Computed values

CdHgAs2P2 [C222], 2 + 2 superlattice | r2SCAN meta-GGA | mean distance from P to its 4 nearest neighbours 2.464 Å